We ran ωB97M-V/SMD//B3LYP-D4 on the second transition state in the aqueous cleavage of the B-O bond of B(OH)2-OSi(OH)3 (a cluster model of borosilicate glass) by water (helped by H2SO4) (3 further explicit waters, etchant at 1 mol/L, its parts already together, associative path; at this point: 2 H transfers) and found that its WBI of the B–O bond to the leaving group is 0.60, its IAO partial charge of the central B is 0.90 e and its partial charge on the leaving oxygen from intrinsic atomic orbital analysis is -0.81 e.

We ran ωB97M-V/SMD//B3LYP-D4 on the intermediate in the aqueous cleavage of the B-O bond of B(OH)2-OPO(OH)2 (a cluster model of borophosphosilicate glass) by HF2⁻ (3 further explicit waters, etchant at 1 mol/L, associative path; at this point: adduct) and found that its WBI of the B–O bond to the leaving group is 0.70, its IAO partial charge of the central B is 0.95 e, its partial charge on the leaving oxygen from intrinsic atomic orbital analysis is -0.88 e and its WBI of the newly formed B–F bond is 0.71.